DFT results

* triclinic C4H5O3F3 (P-1): r2SCAN+rVV10 C44 5.7 GPa, C55 4.5 GPa, C66 8.5 GPa, C14 1.0 GPa, C15 0.0 GPa, C16 2.2 GPa
* monoclinic TiTaO4 (Pc): r2SCAN+U C44 82.1 GPa, C55 103 GPa, C66 87.9 GPa, C15 -4.3 GPa, C25 7.9 GPa, C35 -43.4 GPa
* Ti2BiAs (P63/mmc): r2SCAN C11 165 GPa, C12 67.9 GPa, C13 78.8 GPa, C33 164 GPa, C44 95.2 GPa
* trigonal SrCaMnF6 (P312): r2SCAN+U C11 114 GPa, C12 62.7 GPa, C13 54.8 GPa, C33 60.6 GPa, C44 37.1 GPa, C15 -1.2 GPa
* SrCo4O8 (C2/m): r2SCAN+U C46 -9.8 GPa
* orthorhombic TmCoSn (Pnma): r2SCAN C44 56.1 GPa, C55 57.1 GPa, C66 55.9 GPa
* orthorhombic SrSi6 (Cmcm): r2SCAN C44 48.0 GPa, C55 65.9 GPa, C66 60.9 GPa
* orthorhombic Y6Mg5Au (Cmmm): r2SCAN C11 102 GPa, C12 9.0 GPa, C13 36.8 GPa, C22 98.6 GPa, C23 40.0 GPa, C33 67.6 GPa
* orthorhombic BaCa5Ag2 (Immm): r2SCAN C11 25.1 GPa, C12 16.9 GPa, C13 17.2 GPa, C22 34.6 GPa, C23 19.9 GPa, C33 24.5 GPa
* monoclinic Ag8Zn2In (C2/m): r2SCAN C11 136 GPa, C12 94.8 GPa, C13 61.3 GPa, C22 117 GPa, C23 92.2 GPa, C33 143 GPa
* triclinic C13H17ClN2O (P-1): r2SCAN+rVV10 C11 22.8 GPa, C12 6.3 GPa, C13 5.1 GPa, C22 44.0 GPa, C23 6.8 GPa, C33 24.1 GPa
* monoclinic Sn6Sb2AsTe3 (C2/m): r2SCAN+rVV10 C46 12.4 GPa
* tetragonal Ca2Ni3CuP4 (P-4m2): r2SCAN C11 190 GPa, C12 73.2 GPa, C13 88.4 GPa, C33 206 GPa, C44 72.9 GPa, C66 45.3 GPa
* WMo3Te4S4 (P-6m2): r2SCAN+rVV10 C11 175 GPa, C12 53.7 GPa, C13 11.4 GPa, C33 48.7 GPa, C44 16.5 GPa
* monoclinic Ag8AuZn2 (C2/m): r2SCAN C11 148 GPa, C12 104 GPa, C13 73.6 GPa, C22 124 GPa, C23 99.7 GPa, C33 152 GPa
* monoclinic RbInS2 (C2/c): r2SCAN+rVV10 C46 0.2 GPa